compound; method; remark; adatom energy at the step bottom relative to the terrace [eV]
one adsorbed niobium atom at a step with a triangular microfacet (B type) on the (111) surface of aluminum; r2SCAN+rVV10; "the adatom is metastable, as it's lower once it enters or rearranges the surface; the adatom is partly embedded, or the surface buckles under it"; -1.504
single Al adatom at an A step (with a square microfacet) of Zr(0001); GGA-PBEsol; -; -0.791
single Sn adatom at an A step (with a square microfacet) of Pd(111); r2SCAN+rVV10; the slab's magnetism may be an artefact; -0.895
single Ir adatom at an A step (with a square microfacet) of Hf(0001); GGA-PBEsol; -; -0.858
single Mg adatom at a close-packed step of Ta(110); r2SCAN+rVV10; the slab's magnetism may be an artefact; -0.459
one adsorbed bismuth atom at a step with a triangular microfacet (B type) on the (111) surface of rhodium; RPBE; -; -0.519
single Au adatom at an A step (with a square microfacet) of Ti(0001); GGA-PBEsol; -; -0.375
a single Zr adatom at an A step (with a square microfacet) of Os(0001); r2SCAN+rVV10; -; -1.426